Within r²SCAN+rVV10, ordered W<sub>0.5</sub>Mo<sub>0.5</sub>S<sub>0.5</sub>Te<sub>1.5</sub> (P2<sub>1</sub>/m, no. 11) is found to have a lattice constant a of 5.959 Å, a lattice constant b of 3.451 Å, a lattice constant c of 14.07 Å, a density of 7.979 g/cm³, a mean distance to the nearest neighbour of 2.563 Å and a β of the conventional cell of 91.99 °.
trigonal BaPdSbO6 (P312) was studied in BLYP, where its density of states within about 0.2 eV of the Fermi level equals 0.861 states/eV per atom.
Within mBEEF, the (0001) surface of Fr2RbSb (P63/mmc) (18.0 Å film) is found to have an ionization potential of 2.02 eV.
A (10-10) film of YRhZn (about 12 Å thick (on the ordered crystal's own axes), with Co for the outermost Rh) was studied in optB88-vdW, where its work function equals 3.28 eV.
Within r2SCAN, Pb<sub>Bi</sub> in Zr<sub>6</sub>CuBi<sub>2</sub> (P-62m, no. 189) (x_Pb = 16.7%) is found to have a lattice constant a of 7.827 Å, a lattice constant c of 3.804 Å, a mean distance from the doped site to its 9 nearest neighbours of 3.056 Å and a change in volume per atom of -0.098 %.
The (100) surface of MgHg2S3 (Cmc21) (6.1 Å film) was studied in N12 (remark: doubtful: it includes the strain energy of another functional's geometry), where its surface energy equals 0.15 J/m².
Within WC, Al<sub>Ga</sub> in SrGaSiH (P3m1, no. 156) (sublattice concentration 1/9) (remark: doubtful: it includes the strain energy of another functional's geometry) is found to have a substitution energy of -0.04 eV.
HfNbCrN<sub>3</sub> (C2/m, no. 12) was studied in PBEsol (remark: not the ground state), where its density of states within about 0.4 eV of the Fermi level equals 0.434 states/eV per atom, its spin polarisation near the Fermi level equals 3.49 %, its shear modulus (Hill average) equals 142.0 GPa, its Young's modulus (Hill average) equals 363.8 GPa, its largest spin moment on one atom equals 2.056 μB and its Poisson's ratio (Hill average) equals 0.281.
Mn<sub>Ti</sub> (next to 8 Ga and 4 Ti) in Ti<sub>3</sub>Ga<sub>5</sub> (Pmmm, no. 47) (sublattice concentration 1/12) was studied in r2SCAN, where its substitution energy equals 0.82 eV.
The (110) surface of MgZr2Ir3 (P4/mmm) (9.3 Å film) was studied in HSE06 (remark: doubtful: it includes the strain energy of another functional's geometry), where its surface energy equals 1.63 J/m².
CuGaGe (F-43m, no. 216) was studied in HSE06, where its calculated band gap equals 0.00 eV.
Within HSE06, Sc<sub>4</sub>Cu<sub>4</sub>Al<sub>4</sub>InSn<sub>3</sub> (Immm, no. 71) is found to have a calculated band gap of 0.00 eV.
Within HSE06, the (101) facet of Hf<sub>8</sub>Sn (I4/mmm, no. 139) (slab thickness = 7.8 Å) (remark: doubtful: it includes the strain energy of another functional's geometry) is found to have a surface energy of 2.11 J/m².
A sheet of NbMoS2Se2 (Cm) (1 layer) was studied in rVV10, where its energy of formation equals -0.77 eV per atom.
Within r²SCAN+D3(BJ)-ATM, TiSiSb (P4/nmm, no. 129) is found to have an energy of formation of -0.52 eV per atom.
Zr<sub>2</sub>WGe<sub>2</sub> (P4/mbm, no. 127) was studied in PET-OMAD-S (machine-learned potential), where its shear modulus (Hill average) equals 92.18 GPa, its Young's modulus (Hill average) equals 232.1 GPa, its elastic constant C11 equals 274.9 GPa, its elastic constant C12 equals 142.4 GPa, its elastic constant C13 equals 96.60 GPa and its elastic constant C33 equals 236.1 GPa.